Computed values

1. orthorhombic NiScF7 (Imma): DFT (r2SCAN) calculated direct band gap 0.86 eV
2. tetragonal Ti2NbO5 (P4/mmm): r2SCAN+U calculated density 4.30 g/cc, energy above the convex hull of competing phases 176 meV atom⁻¹, DOS(EF) 0.26 per eV per atom
3. monoclinic Au2TaF3 (Pm): DFT (r2SCAN) enthalpy of formation -2.03 eV per atom
4. AlSi6 (C2/c): DFT (r2SCAN) calculated density 2.35 g/cc, energy above the convex hull of competing phases 40 meV atom⁻¹, atomization energy per atom 4.47 eV per atom, DOS(EF) 0.07 per eV per atom